r2SCAN+rVV10 gives HfSe2O6 in R3 an average electron effective mass of 1.50 m_0.
r2SCAN+rVV10 predicts that InGaAl2Cl8 (indium gallium aluminum chloride) in P-3m1 has an average electron effective mass of 0.97 m_0.